Calculated properties

TaNbO₅ in Pm, pressure: 1.5 GPa
functional: r2SCAN
unit cell dimension a: 3.832 angstrom
b: 3.850 angstrom
unit cell dimension c: 6.780 angstrom
density: 6.107 g/cm3
mean nearest-neighbour (NN) spacing: 1.920 angstrom
minimum distance from Ta to its nearest neighbors: 1.925 angstrom